| formula | symmetry | case | functional | computed band gap [eV] | experimental value |
|---|---|---|---|---|---|
| Ru2CoNi2Al5 | P4mm | (110) surface, 4.2 Å film | HSEsol | 0.00 | - |
| W5As4 | - | (110) film, about 14 Å thick, with Sb for the outermost As | DFT-HSE06 | 0.00 | - |
| CoB | Pnma | (110) surface, 3.9 Å film | DFT-r2SCAN | 0.00 | bulk CoB (Pnma): band gap = 0 eV (a metal, no gap) |
| PtAg3 | - | (010) film, about 8 Å thick ({110} on the underlying cubic axes), with Au for the outermost Ag | HISS | 0.00 | - |
| ScNbB3 | Cmcm | - | optPBE-vdW | 0.00 | - |
| MgPbF₆ | R-3 | - | HSE12 | 6.06 | - |
| NbRh2Al | P4/mmm | (110) surface, 6.1 Å film | DFT (LDA) | 0.00 | - |
| (11-20)-oriented GaAl₂N₂P surface | P3m1 | 10.0 Å thick layer | HISS | 1.57 | - |
| ordered Na₀.₇₅Li₀.₂₅S | C222 | - | DFT-HSE06 | 2.59 | - |
| KScO₂ | P6₃/mmc | - | HSE12 | 6.02 | - |
| Ca4AlGa3As4O4 | Cm | - | DFT-HSE06 | 2.36 | - |
| TaCu5 | - | (101) film, about 10 Å thick ({301} on the underlying tetragonal axes) | DFT-r2SCAN | 0.00 | - |
| CuZn₂BSe₄ | C2 | - | GW (G₀W₀@r2SCAN) | 1.88 | - |
| Sc8Hf2Zr | P-1 | (001) surface, 13.7 Å film | DFT-HSE06 | 0.00 | - |
| (110)-oriented Fe₄PdNi₅ surface | Pmmm | 8.2 Å thick layer | DFT-HSE06 | 0.00 | - |
| (0001)-oriented Ba₆Sr₈Ni surface | R-3 | 13.9 Å thick layer | DFT-HSE06 | 0.00 | - |
| Ta4FeCo | I422 | - | DFT-HSE06 | 0.00 | - |
| (010)-oriented Pb₃CdSnTe₅ surface | Cm | 9.0 Å thick layer | DFT-HSE06 | 1.40 | - |
| (100)-oriented La₃Pd₂Si₂N₃ surface | I4/mmm | 7.7 Å thick layer | vdW-DF3-opt2 | 0.00 | - |
| (10-10)-oriented La₂Cu₆P₃ surface | P-62m | 18.5 Å thick layer | BEEF-vdW | 0.00 | - |
| ordered Sn₀.₅Ge₀.₅S₀.₅Te₀.₅ | Pm | - | HISS | 0.98 | - |
| Pd8SeS | P-4 | - | DFT-HSE06 | 0.00 | - |
| (110)-oriented ScRuIn surface | I4mm | 9.5 Å thick layer | DFT-HSE06 | 0.00 | - |
| zinc monosulfide | Cm | - | DFT-HSE06 | 3.35 | ZnS (β, F-43m): band gap = 3.66 eV |
| Ba₂Sr₇ | P-3m1 | - | TASK | 0.00 | - |
| (11-20)-oriented BaPdNiGa surface | R3m | 6.4 Å thick layer | MGGAC | 0.00 | - |
| Zr5ScSn2 | I4/mmm | - | DFT-HSE06 | 0.00 | - |
| (001)-oriented LaSeO₃F surface | P2₁/m | 6.7 Å thick layer | HISS | 6.39 | - |
| ScNi₄As₂ | P4₂/mnm | - | DFT-r2SCAN | 0.00 | - |
| CuSnSb | F-43m | - | TASK | 0.00 | - |
| (001)-oriented NbWMo₂C₂ surface | P2₁ | 6.1 Å thick layer | DFT-PBEsol | 0.00 | - |
| Y₂GaTe | Cmcm | - | r2SCAN+SOC | 0.00 | - |